the second intermediate in the aqueous cleavage of the Si-O bond of Si(NHSiH3)2(OH)-OSiH3 (a cluster model of silicon oxynitride) by water (helped by H3PO4) (3 further explicit waters, etchant at 1 mol/L, associative path; at this point: adduct) was studied in ωB97M-V/SMD//B3LYP-D4, where its WBI(Si–O_leaving) equals 0.66, its IAO net charge q(Si) of the central atom equals 1.80 e and its IAO charge q(O) of the leaving atom equals -1.01 e.